According to r2SCAN, Ge2Ni2Y in I4/mmm has a R(450 nm) of 40 %, a R(550 nm) of 39 %, a R(633 nm) of 40 % and a R(650 nm) of 42 %.
According to r²SCAN+rVV10, C11H8Cl3HgN3O in P-1 has a mean Bader effective charge Q_B of Hg of 0.93 e, a mean Bader effective charge Q_B of C of 0.39 e, a mean Bader effective charge Q_B of O of -1.21 e, a mean Bader effective charge Q_B of N of -1.30 e, a mean Bader effective charge Q_B of H of 0.15 e and a mean Bader effective charge Q_B of Cl of -0.42 e.
At the r2SCAN level, Zr2CuIn in P4/mmm shows an imaginary part of the interband dielectric function at 3 eV of 13 and an imaginary part of the interband dielectric function at 5 eV of 11.
According to r2SCAN, Fe11MoY in Imm2 has a volume per atom of 13.4 Å^3/atom.